First-principles data

formula; space group; system; method; remark; result
CoSn; -; thin film exposing the (10-10) face, ≈10-Å-thick layer; vdW-DF-C09; -; electronic density of states near the Fermi level (within about 0.2 eV) 1.129 states/eV per atom
MgSnP; R-3m; -; rVV10; doubtful: it includes the strain energy of another functional's geometry; E_f -0.31 eV/atom
IrNiO4; -; thin film exposing the (001) face, thickness: approx. 10 Å, indexing: ordered cell, substitution: S for outermost O; DFT-HSE06; doubtful: the cells may be in different spin or electronic states, so their differences needn't come from the stated change; CBM depth below vacuum 5.64 eV
SnSbTe3; P-1; neutral Sb on the Sn site, 30-site supercell; r²SCAN+rVV10; -; "mean outward relaxation of the nearest neighbours around the defect 0.001 Å; maximum host-atom displacement Δr_max 0.026 Å"